Calculated properties

crystal & case & theory & remark & Bader charge of Ta (ground state) [e] & Bader charge of Ta (with the core hole, counting its charge) [e] & range of the initial-state Ta 4f7/2 shifts over the like atoms (highest less lowest) [eV] \\
\hline
pristine tantalum (110) substrate & surface Ta atom (bonded to 10 Ta, and to Cl of the adsorbate; level with the adsorbate-free surface's top heavy atom; one of 5 alike) beside the adsorbed product of the step WCl5 → WCl4* + Cl*, adsorbed at a surface density of 0.81 × 10¹⁴ per cm² & r2SCAN on r2SCAN+rVV10 geometries & the product may have lower forms & 0.12 & -0.57 & 0.10 \\